Computed values

SiMe3F adsorbed on α-cristobalite SiO2(101) with 4.9 single silanols per nm², coverage 0.61 per nm², intact by HSE06-D3//r2SCAN+rVV10 (remark: the same calculation in r2SCAN+rVV10 missed its lab check) => adsorption energy (negative if bound) -0.61 eV
CH3C(O)NCH2 adsorbed on Ru(10-15) by rev-vdW-DF2 (remark: this method missed its lab check) => adsorption energy (negative if bound) -3.23 eV, formation energy (against CH4(g), NH3(g), H2O(g) and H2(g)) 1.72 eV
OH on the chlorinated ($\bar{1}$11) surface of monoclinic HfO$_{2}$, carrying 2.3 terminal and 6.9 bridging Cl per nm², molecular adsorption, coverage 0.76 nm⁻² by HSE06-D3//r2SCAN+rVV10 (remark: not checked against measurements; a bond of the surface opens) => adsorption energy (negative if bound) -1.85 eV
N$_{2}$H$_{4}$ on the fully Si–H terminated 4H-SiC(0001) surface, molecular adsorption, coverage 1.02 nm⁻² by rev-vdW-DF2//r2SCAN+rVV10 (remark: not checked against measurements) => adsorption energy (negative if bound) -0.18 eV
hydroxylated rutile SnO$_{2}$(110) with 4.7 terminal OH and 4.7 bridging OH per nm², with H$_{2}$O$_{2}$ adsorbed, molecular adsorption, coverage 0.78 nm⁻² by ωB97M-V//r2SCAN+rVV10 (remark: not checked against measurements; depends on the slab's thickness) => adsorption energy (negative if bound) -0.59 eV
Al(CH$_{3}$CH(CH$_{2}$)CH$_{3}$)3 surface species on the Al-terminated (110) facet of Al$_{3}$Ta by RPBE//rev-vdW-DF2 (remark: the same calculation in rev-vdW-DF2 missed its lab check; some starts fell apart, so it may be short-lived) => adsorption energy (negative if bound) 0.48 eV, formation energy (against Al(s), CH4(g) and H2(g)) 10.13 eV
O2 adsorbed on bare CoSi2(111), ending in a Si-Co-Si trilayer, coverage 0.91 per nm², intact by rev-vdW-DF2 (remark: not checked against measurements; at best metastable, as a reacted form is lower in r2SCAN+rVV10; a bond of the surface opens) => adsorption energy (negative if bound) -2.07 eV
tBuOH adsorbed on amorphous Al2O3 with 7.2 OH per nm², molecular adsorption, coverage 0.90 nm⁻² by r2SCAN+rVV10 (remark: not checked against measurements; one small patch, and a learned potential made the glass; the surface is metastable, as it has a lower form) => adsorption energy (negative if bound) -1.20 eV
Ti(OMe)4 adsorbed on hydroxylated anatase TiO2(001), with 4.7 terminal OH per nm², molecular adsorption, coverage 0.78 nm⁻² by ωB97M-V//r2SCAN+rVV10 (remark: not checked against measurements; the real surface's reconstruction is left out; counts from the monomer, though the vapour can be largely dimers) => adsorption energy (negative if bound) -2.37 eV
pyrrole adsorbed on Si0.5Ge0.5(100)-(2×1), with one H on each dimer atom, molecular adsorption, coverage 0.82 nm⁻² by ωB97M-V//r2SCAN+rVV10 (remark: not checked against measurements; one random arrangement of the alloy) => adsorption energy (negative if bound) -0.37 eV
AlCl₃ on hydroxylated wurtzite ZnO (101̄0) with 3.0 on-top OH, 3.0 bridging OH and 3.0 co-adsorbed H₂O molecules per nm², coverage 0.75 per nm², intact by rev-vdW-DF2//r2SCAN+rVV10 (remark: not checked against measurements; counts from the monomer, though the vapour can be largely dimers; a bond of the surface opens) => adsorption energy (negative if bound) -2.23 eV
Al(CH3)3 on a clean GaSb(110) slab, molecular adsorption, coverage 0.63 nm⁻² by RPBE-D3//r2SCAN+rVV10 (remark: the same calculation in r2SCAN+rVV10 missed its lab check; counts from the monomer, though the vapour can be largely dimers) => adsorption energy (negative if bound) -0.74 eV
trifluoroacetylacetone (enol) adsorbed on bare RuAl(110), molecular adsorption, coverage 1.00 nm⁻² by rev-vdW-DF2 (remark: the same calculation in r2SCAN+rVV10 missed its lab check) => adsorption energy (negative if bound) -1.84 eV
surface-bound AlH$_{2}$(MeNC(Me)NMe) on Ir(111), Me-amd: N,N'-dimethylacetamidinate by optB88-vdW//rev-vdW-DF2 (remark: the same calculation in rev-vdW-DF2 missed its lab check; a bond is so stretched that an adsorbate may be little more than its pieces) => adsorption energy (negative if bound) -4.05 eV, formation energy (against Al(s), CH4(g), NH3(g) and H2(g)) -0.22 eV
adsorbed C$_{2}$H$_{6}$ on Al/Sc-terminated Al$_{3}$Sc(111) by optB88-vdW//rev-vdW-DF2 (remark: the same calculation in rev-vdW-DF2 missed its lab check) => adsorption energy (negative if bound) -0.33 eV, formation energy (against CH4(g) and H2(g)) 0.38 eV
CH$_{4}$ on Si(100)-(2×1) with each dimer atom capped by a single F, molecular adsorption, coverage 0.85 nm⁻² by HSE06-D3//r2SCAN+rVV10 (remark: not checked against measurements) => adsorption energy (negative if bound) -0.12 eV